Calculated properties

Q: What does rev-vdW-DF2 give for the reaction AlI3* → AlI2* + I* on Al-terminated γ-TiAl(110) precovered with 17.5 F per nm² (1.37 nm² cell) (remark: this method missed its lab check on clean surfaces' barriers; the layer has a lower arrangement that the search missed; the surface itself rearranges; the layer rearranges into a lower form than its reference; the search may have missed a lower arrangement of the layer; may include a further rebuilding of the surface; the path may rise further; any barrier to entering the layer is left out; only an estimate, as no saddle converged)?
A: The apparent activation energy relative to the gas-phase reactant is -0.74 eV.

Task: estimate the PBEsol on rescaled r2SCAN geometries result for an isolated 0.62 nm thick (110) slab of CoSi (space group P2$_1$3) (12 atomic layers, Si-terminated on both faces and cut 0.58 Å above the next Co/Si layer, ordered N adlayer of 3.7 atoms/nm² on the top face, 300 K, current along [1$\bar{1}$0]) (remark: not checked against measurements; functionals differ widely on its moments).
Answer: ballistic conductance per unit width 3.08 G₀/nm, Sharvin conductance per unit area 0.385 ×10¹⁵ S/m², area-normalized ballistic conductance relative to bulk 5.06, relative conductivity σ/σ$_{bulk}$ (constant-τ approximation, same τ for both) 4.65, G↑/(G↑ + G↓) in the ballistic limit (↑ = majority spin) 58 % and ballistic conductance relative to the clean film along the same crystal direction 0.978

Task: estimate the LAK on r2SCAN geometries result for an H atom (neighbours Zn at 1.58 Å (which has 3 O), Ga at 1.72 Å (4 O); nearest O at 2.54 and 2.57 Å) at an O vacancy holding one H (charge -1; as H on metal; the missing O was bonded to 1 In, 1 Ga and 2 Zn; nearest metals In at 1.7 Å, Zn at 2.1 Å, Zn at 2.2 Å, Ga at 2.6 Å and Ga at 3.5 Å) in a-InGaZnO (In:Ga:Zn = 1:1:2) (remark: such values missed their lab check, which had only other elements; a learned potential made the glass; metals trap two of the electrons, and in HSE06 such forms are almost never as stable as charge +1).
Answer: ²H QCC (C_Q) 0.101 MHz and quadrupolar asymmetry parameter η$_Q$ 0.15

Q: What does PBEsol at r2SCAN's lattice give for N on O's site next to Ti on Zr's site in monoclinic ZrO2 (space group P21/c) (charge +3, at a 3-fold site of O, C1 symmetry, local vibrational mode: the only one) (remark: its lab check passed, but had no case like this)?
A: The harmonic wavenumber ν̃ is 925 cm⁻¹.

Q: What does rev-vdW-DF2 give for the reaction Al(CH3)3* → Al(CH3)2* + CH3* on Rh(211) precovered with 7.5 CH3 per nm² (1.07 nm² cell) (remark: this method missed its lab check on clean surfaces' barriers; the layer rearranges into a higher form than its reference, and a lower one may exist)?
A: The apparent activation energy relative to the gas-phase reactant is 0.51 eV.

Q: What does RPBE on r2SCAN geometries give for vacancy-assisted chromium migration in HfN (space group Fm$\bar{3}$m) (on the Hf sublattice, in a pair with one Hf vacancy) (remark: not checked against measurements)?
A: The binding energy of the solute–vacancy pair (positive values mean binding) is 0.19 eV.

Task: estimate the binary-encounter-Bethe (BEB) theory on G0W0 levels//ωB97X-D3(BJ) result for gaseous CF3OCH3 (name: methyl trifluoromethyl ether) (remark: not checked against measurements).
Answer: electron energy at the peak of the ionisation cross section 107 eV

Task: estimate the r2SCAN+rVV10 on r2SCAN geometries result for the recoil ejection of F from the surface of initially bare amorphous HfO2, then modified (O replaced by 2 F: 0.8 per nm²) (kick along the outward normal to the F atom, which has 2 F-Hf bonds to the surface and lies 0.57 Å below the highest atom, 1.19 nm² cell at 0 K) (remark: not checked against measurements; a learned potential made the glass).
Answer: frozen-geometry removal energy E$_{rem}$ of neutral F 7.53 eV

Q: What does RPBE give for Mn substituting for Mo at the (114)[1-10] symmetric tilt grain boundary in C11b MoSi2 (one solute atom per 0.81 nm²) (remark: not checked against measurements)?
A: The solute binding energy at the most stable site relative to a substitutional site in bulk MoSi$_2$, negative if bound is -0.68 eV.

Task: estimate the LAK on r2SCAN geometries result for an O atom (bonded to 3 Ga; 3.89 Å from the defect) at an O vacancy holding one H (charge +1; as H on metal; the missing O was bonded to 2 Ga and 1 Zn; nearest metals Ga at 1.7 Å, Zn at 1.8 Å, Ga at 3.0 Å, Zn at 3.3 Å and Ga at 3.5 Å) in amorphous gallium-zinc oxide (2:1 Ga:Zn) (remark: such values missed their lab check; a learned potential made the glass).
Answer: ¹⁷O quadrupolar coupling constant C_Q 4.68 MHz

Task: estimate the LAK on r2SCAN geometries result for wz-CdSe (P6_3mc) with 2.78% Br substitution on the Se sublattice, 4.9×10²⁰ cm⁻³ (ordered doping with neutral centers, lattice parameters constrained to undoped r2SCAN+rVV10 values, excluding spin-orbit coupling) (remark: the same calculation in HSE06 missed its lab check).
Answer: E$_F$ − E$_V$ 2.451 eV, blue shift of the absorption edge 1.125 eV, optical m* for n-type carriers 0.341 m_0 and bare plasma frequency ω$_p$ 1.41 eV

Q: What does RPBE give for Ru substituting for Ti at the coincidence interface of C54 TiSi2(001) with Ti-terminated TiN(111) (1 solute atom/1.38 nm², supercell matching 7:19 surface cells, rotation θ = 4.2°, ε(TiN) = -3.1%, -3.6%, with a < b < c) (remark: not checked against measurements; an idealized interface, with no sites tried inside the TiN; the host has moments that may be an artifact; the interface was relaxed in a higher electronic state)?
A: The solute binding energy at the most stable site relative to a substitutional site in bulk TiSi$_2$, negative if bound is -1.02 eV.

Q: What does r2SCAN on r2SCAN+rVV10 geometries give for one Ar atom in glassy GeO$_2$ (at one cell's bottleneck, in a ring of 7 Ge and 7 O atoms, centred 1.51 Å from the nearest atom of the undisturbed glass, closest contact Ar to O 2.69 Å) (remark: not checked against measurements; a learned potential made the glass)?
A: The permeation barrier (highest point on the lowest-barrier path through the glass, relative to the free gas) is 1.88 eV and the diffusion activation energy E$_D$ (maximum along the most favourable pathway through the glass, measured from the most stable site) is 1.98 eV.

Q: What does optB88-vdW//rev-vdW-DF2 give for SiH3N(CH3)2 adsorbed on Si-terminated CoSi2(111) precovered with 0.7 iPr-dad per nm² (1.49 nm² cell, iPr-dad: 1,4-diisopropyl-1,4-diazabutadiene) (remark: the same calculation in rev-vdW-DF2 missed its lab check on clean surfaces; it may split as it lands)?
A: The surface binding energy of the adsorbate, E$_b$ (negative if bound) is -1.01 eV.

Task: estimate the PBEsol on rescaled r2SCAN geometries result for Br$_\text{i}$ in TiAl$_3$ (space group I4/mmm) (ground-state configuration, Br kicks out Al and occupies its site, 6 Al + 3 Ti neighbours, host Al off lattice sites, Br supplied by HBr with H$_2$ evolved) (remark: not checked against measurements).
Answer: heat of solution without zero-point correction 4.78 eV and heat of solution with the ZPE correction calculated in r2SCAN 4.77 eV

Task: estimate the HSE06 on r2SCAN geometries result for a Zn atom (bonded to 4 O; 3.83 Å from the defect) at an O vacancy holding one H (charge +1; as H on metal; the missing O was bonded to 1 In and 2 Ga; nearest metals Ga at 1.8 Å, In at 1.9 Å, Ga at 2.8 Å, Ga at 3.3 Å and Ga at 3.4 Å) in a-InGaZnO (In:Ga:Zn = 2:3:1) (remark: such values missed their lab check; a learned potential made the glass).
Answer: ⁶⁷Zn NMR quadrupolar coupling parameter C_Q 21.7 MHz